DFT results

formula  space group  system  method  work function [eV]
Tc-Mn-Fe compound TcMn2Fe  Pmmm, orthorhombic  (111)-oriented surface  r2SCAN meta-GGA  4.60
hafnium chromium arsenide (HfCrAs)  P-62m, hexagonal  (10-11)-oriented surface  r2SCAN meta-GGA  4.06
vanadium rhenium germanide (V8ReGe)  P2/m, monoclinic  (001)-oriented surface  GGA-PBEsol  4.28
Mn-Al compound Mn3Al5  I4/mmm, tetragonal  (116)-oriented surface  r2SCAN meta-GGA  4.44
Pt-Cd-In compound PtCdIn2  Cmcm, orthorhombic  (010)-oriented surface  r2SCAN meta-GGA  3.96
V-Bi compound VBi3  Pnma, orthorhombic  (100)-oriented surface  r2SCAN+rVV10  4.26
titanium molybdenum germanide (Ti6Mo2Ge)  R-3, rhombohedral  (10-10)-oriented surface  r2SCAN meta-GGA  4.08
(010) CrLu3Pr3SbTe surface  Pnnm, orthorhombic  -  r2SCAN meta-GGA  3.17
Ti-Pd-Zn compound TiPd2Zn  Fm-3m, cubic  (211)-oriented surface  GGA-PBEsol  4.18
FePd2Au  P4/mmm  (212) surface  r2SCAN meta-GGA  4.76
lithium germanide (LiGe)  R-3m, rhombohedral  (11-23)-oriented surface  r2SCAN meta-GGA  3.55
calcium platinum silicide (Ca5PtSi2)  I4/mcm, tetragonal  (321)-oriented surface  GGA-PBEsol  3.00
(110) CsCl-type RuSi surface  -  -  r2SCAN meta-GGA  4.97
(10-12) Os3Zr3Si2B surface  P-62m, hexagonal  -  r2SCAN meta-GGA  3.76
Mn-Fe-Al compound MnFeAl  P4/mmm, tetragonal  (101)-oriented surface  r2SCAN meta-GGA  3.74
Co4Ni  P21/m  (010) surface  r2SCAN meta-GGA  4.92